Calculated properties

| formula | symmetry | functional | remark | excess enthalpy over a mechanical mixture of R3m SrHfPt2Bi2 and R3m BaHfPt2Bi2 [meV atom⁻¹] |
|---|---|---|---|---|
| BaSrHf2Pt4Bi4 | #160 | PET-MAD-S 1.6 (machine-learned potential) | doubtful: the cell and its end members may not have kept one structure | 0.113 |